Calculated properties

rev-vdW-DF2 predicts that the band of the antisymmetric Hf-Cl stretch of Cl bonded to Hf (one mode per cell) at the reacting site before the step O-H* + O-HfCl3* → (O)2HfCl2* + HCl (earlier: HfCl4 binds at O-H and loses Cl as HCl) on SiO₂ (amorphous, surface OH: 4.1 nm⁻²) (lateral cell size 1.5 nm²) (remark: one small patch, and a learned potential made the glass) has a mean bond distance of the stretching bonds of 2.395 angstrom.
DFT (r2SCAN) gives the 14 non-hydroxyl O atoms (those within 4 Å of the defect) at interstitial H (charge -1; as a hydroxyl; nearest metals Ga at 2.6 Å, Zn at 2.6 Å, Zn at 2.8 Å, In at 2.9 Å and In at 3.1 Å) in amorphous InGaZnO4 (remark: not checked against measurements; a learned potential made the glass; metals trap two of the electrons, and in HSE06 such forms are almost never as stable as charge +1; without the cell's charged background, about 0.2 eV higher per unit of positive charge) a mean initial-state O 1s core-level shift (CLS) in binding energy vs. the same atoms without the defect of -0.05 eV.
hybrid DFT (HSE06) predicts that a gold-on-hafnium substitution in m-hafnium oxide (charge 0, spin 1/2, about C1 symmetry, nucleus: O with 2 Hf at 2.07 to 2.10 Å and 1 O at 2.36 Å, with the most spin) (remark: this charge is never the stable one) has an isotropic ¹⁷O HFCC of -45.8 MHz, a ¹⁷O anisotropic HFCC A_aniso (A∥ = A_iso + 2A_aniso) of -119 MHz, a ¹⁷O quadrupolar coupling constant CQ of -13.2 MHz, a quadrupolar asymmetry parameter ηQ of 0.29, a net unpaired spin inside the atomic Voronoi polyhedron of 0.780 electrons and a local s-channel spin population (PAW-sphere projection) of 0.011 electrons.
rev-vdW-DF2 gives the Langmuir–Hinshelwood step NH₃* + O* → NH₂* + OH* on the (110) surface of Mo precovered with 10.7 O per nm² (simulation cell of 1.12 nm² in the surface plane) (remark: this method missed its lab check on clean surfaces' barriers; the layer has a lower arrangement that the search missed; the layer rearranges into a higher form than its reference, and a lower one may exist) an activation energy relative to the separately adsorbed reactants of 1.29 eV, a reverse Ea relative to isolated adsorbed products of 1.07 eV and a ΔΔE_TS (covered − clean, each vs. gas phase) of 0.56 eV.